Task: estimate the transition-state theory on r2SCAN+rVV10 (no better than guessing on published processes) result for the initial uptake of MoO2Cl2 after the inhibitor butanal (100 Pa; a full layer wherever it stays) on bare TiN(100) against amorphous HfO2 terminated by 6.7 OH per nm² (precursor gas at 10 Pa) (remark: this method missed its lab check on sticking probabilities; first steps on ideal surfaces, not a film's selectivity; one patch of a glass that a learned potential made; the limits are for a further step that takes 1 s or no time; this approach missed its lab check on selectivity; uptake on HfO2 is rough; uptake on TiN(100) is rough).
Answer: lower bound of log10 of the TiN(100)-to-HfO2 uptake-rate ratio at 250 °C -9.6, lower bound of log10 of the TiN(100)-to-HfO2 uptake-rate ratio at 400 °C -9.1, lower bound of log10 of the TiN(100)-to-HfO2 uptake-rate ratio at 550 °C -9.0, upper bound of the log10 uptake-rate ratio of TiN(100) to HfO2 at 250 °C -8.3, upper bound of the log10 uptake-rate ratio of TiN(100) to HfO2 at 400 °C -7.5 and upper bound of the log10 uptake-rate ratio of TiN(100) to HfO2 at 550 °C -6.8